* CoTeCl (space group P2_1/m): HSE calculated smallest direct gap 1.816 eV
* Pb3Sb2O8 (space group C2/m), (001) in-plane biaxial strain of +3%: DFT-LDA electron effective mass m* 0.35 m0